formula  symmetry  case  method  remark  result
bare Mo(110) surface relative to amorphous HfO$_{2}$ with 6.7 OH nm⁻²  -  initial uptake of MoCl5 after the inhibitor (dimethylamino)trimethylsilane (100 Pa; a full layer wherever it stays), precursor at 10 Pa  transition-state theory on optB88-vdW//r2SCAN+rVV10 (no better than guessing on published processes)  r2SCAN+rVV10 missed its lab check on sticking probabilities; first steps on ideal surfaces, not a film's selectivity; one patch of a glass that a learned potential made; this approach missed its lab check on selectivity; uptake on Mo(110) may be too high  log10 of the uptake rate on Mo(110) over that on HfO2 (250 °C) 4.5
β-Si$_{3}$N$_{4}$(0001) (NH$_{2}$: 6.0 nm⁻², NH: 6.0 nm⁻²)  -  band of the umbrella of CH3 bonded to C (one mode per cell) at the reacting site after the step N-H* + Si(nPr)Cl3 → N-Si(nPr)Cl2* + HCl, 1.5 nm² cell  PBEsol  not checked against measurements; the product may have lower forms  infrared intensity (per cell, field normal to the surface) 2.9 km/mol
(0001)-oriented wurtzite-type AlN between N-terminated WN(0001) electrodes at zero bias  -  8 cation planes thick, NiAs-type WN strained to fit the film, abrupt single-domain model, at the interface that the polarization points away from  r2SCAN+rVV10  not checked against measurements; an electrode reconstructed  distance from the film's outermost cations to the electrode's first plane 2.08 Å; buckling of the electrode's first plane 0.17 Å; Bader charge of the nearer half of the electrode -2.60 e/nm²; mean Bader charge of the film's outermost N -1.66 e; greatest height of the film's N beyond its outermost cations 0.65 Å
amorphous SiO2 with 4.1 OH per nm²  -  Al atom (in C6H20AlN3; bonded to 3 N, and to O of the surface) of reacted Al(NMe2)3 (turned into C6H20AlN3 (with H2 from the slab, on O)), coverage 0.69 per nm²  r2SCAN on r2SCAN+rVV10 geometries  one small patch, and a learned potential made the glass; the surface is metastable, as it has a lower form; other products may be lower  Bader charge of Al (ground state) 2.43 e; Bader charge of Al (with the core hole, counting its charge) 2.80 e; adsorbate's gain of Bader electrons with the core hole (which overstates the charge transfer) 0.16
[RuF₃(H₂O)₃]⁺(aq)  -  geometry: octahedral, multiplicity: 3  B3LYP-D4/C-PCM with no outer waters  -  highest harmonic wavenumber 3763 cm-1
BaNiSn$_{3}$  I4mm, tetragonal  r2SCAN structure  r2SCAN + Boltzmann transport with a constant mean free path  not checked against measurements  transverse orbital magnetoresistance Δρ/ρ (averaged over three axes, with field times mean free path at 100 T nm) 2.3 %; transverse orbital magnetoresistance Δρ/ρ (averaged over three axes, with field times mean free path at 1000 T nm) 51 %; longitudinal orbital magnetoresistance Δρ/ρ (averaged over three axes, with field times mean free path at 100 T nm) 1.5 %; longitudinal orbital magnetoresistance Δρ/ρ (averaged over three axes, with field times mean free path at 1000 T nm) 22 %
WSi$_{2}$ (tungsten disilicide)  I4/mmm, tetragonal  (211) surface, outer planes as cut: W/Si/Si/W at depths of 0.0/0.5/0.9/1.4 Å, axes: 3.2 × 3.2 × 7.9 Å  RPBE//rev-vdW-DF2  not checked against measurements  surface energy (at mid-range chemical potentials) 2.9 J/m2
gaseous Mo(N(CH3)2)3(SiH3)  -  -  ωB97X-D3(BJ)  a ground state's spin is unsure  dipole moment 3.57 D
Al3Y  P63/mmc  -  r2SCAN + defect scattering theory  not checked against measurements  residual resistivity per at.% of excess Al (dilute limit, with Al on Y's site as the compensating defect) 27.9 μΩ cm
diamond cubic Si  Fd-3m  Ga on Si's site next to Pt on Si's site, charge +1, atom: Si with 1 Pt at 2.35 Å and 3 Si at 2.37 to 2.38 Å, 2.3 Å from the defect  HSE06 ΔSCF on r2SCAN geometries  such values missed their lab check; one k-point can split like atoms by about 0.3 eV; the frozen core may make Si's shifts 10 to 20% too large  core-level Si 2p binding-energy shift (relative to the perfect crystal) 0.66 eV
bare Cu(111) slab  -  reaction Ru(EtCp)2 → C14H17Ru* + H* (by C-H scission; Ru(EtCp)2 = bis(ethylcyclopentadienyl)ruthenium) at a full inhibitor layer of 1,3-dimethylimidazol-2-ylidene (bound by IMe → C5H7N2* + ½ H2; 3.4 per nm²), less one molecule per cell,, 1.48 nm² cell, gas at 10 Pa  transition-state theory on optB88-vdW//r2SCAN+rVV10  not checked against measurements; an unconfirmed saddle; assumes that the H is carried off; with estimated vibrations  log10 of the net rate per site in s⁻¹, ignoring competing reactions (150 °C) -9.4; log10 of the net rate per site in s⁻¹, ignoring competing reactions (250 °C) -7.7; log10 of the net rate per site in s⁻¹, ignoring competing reactions (350 °C) -6.5
the reaction CCO* → CO* + C* on Mo(110)  -  -  rev-vdW-DF2  not checked against measurements  reaction energy (each species adsorbed separately) -0.30 eV
monoclinic (P21/c) HfO2 with Sc on 6.25% of the cation sites and Ta on 6.25% of the cation sites  -  stress-free, one quasi-random Hf28Sc2Ta2O64 cell  r²SCAN  not checked against measurements  shortest edge of the pseudocubic cell 5.102 Å; middle edge of the pseudocubic cell 5.170 Å; longest edge of the pseudocubic cell 5.285 Å
single gas-phase pair of neutral He and Ar atoms  -  lowest electronic state found, head-on collision, by centre-of-mass energy  scalar-relativistic PBE0  the same calculation in r2SCAN missed its lab check on noble gases' repulsion below 80 eV  distance of closest approach (at 1000 eV) 0.1906 Å; distance of closest approach (at 3000 eV) 0.0963 Å
AlSb (aluminum antimonide)  F-43m, cubic  shear displacement of 1/6[11-2] across the (111) slip plane, in the glide set, under 3% compressive strain along the plane's normal, counting the work against that constant stress  PBEsol on r2SCAN geometries  not checked against measurements  unstable stacking fault energy (relaxed only along the normal) 1203 mJ/m²; fault energy after the whole slip (relaxed only along the normal) 33.5 mJ/m²
single gas-phase pair of neutral K and Ba atoms  -  lowest electronic state found, relative to the separate atoms  scalar-relativistic PBE0  not checked against measurements  interaction energy (0.25 Å apart) 10773.6 eV; interaction energy (0.3 Å apart) 6976.5 eV; interaction energy (0.35 Å apart) 4709.6 eV; interaction energy (0.4 Å apart) 3317.2 eV; interaction energy (0.45 Å apart) 2421.4 eV; interaction energy (0.5 Å apart) 1807.8 eV